Calculated properties

1. C4S6 (P2_1/c, No. 14): r2SCAN+rVV10 (remark: no self-trapped carrier was found) hole self-trapping energy 0.00 eV
2. SiSe (Cmc21): r2SCAN+rVV10 (remark: no self-trapped carrier was found) hole self-trapping energy 0.00 eV
3. MoGa2O6 (Pbcn, No. 60): r2SCAN+rVV10 hole self-trapping energy 0.74 eV, depth of the self-trapped hole's level 1.71 eV
4. CsCuO (Cmcm): r2SCAN+rVV10 (remark: no self-trapped carrier was found) hole self-trapping energy 0.00 eV
5. Hg3Tl2Te4 (C2/c, No. 15): r2SCAN+rVV10 (remark: no self-trapped carrier was found) hole self-trapping energy 0.00 eV
6. PbB2Se4 (I422, No. 97): r2SCAN (remark: no self-trapped carrier was found) hole self-trapping energy 0.00 eV
7. ordered AgAlSe0.5S1.5 (C2, No. 5): r2SCAN+rVV10 (remark: no self-trapped carrier was found) hole self-trapping energy 0.00 eV
8. ordered inverse spinel SnZn2O4 (P4_122, No. 91): r2SCAN hole self-trapping energy 0.423 eV, depth of the self-trapped hole's level 1.08 eV
9. SrGaAlSe4 (P4/nbm): r2SCAN+rVV10 (remark: no self-trapped carrier was found) hole self-trapping energy 0.00 eV
10. MgCN2 (I-42d, No. 122): r2SCAN+rVV10 hole self-trapping energy 0.596 eV, depth of the self-trapped hole's level 1.54 eV
11. Be2ZnTe3 (Cc, No. 9): r2SCAN (remark: no self-trapped carrier was found) hole self-trapping energy 0.00 eV
12. ZnDyPO (R-3m, No. 166): r2SCAN (remark: no self-trapped carrier was found) hole self-trapping energy 0.00 eV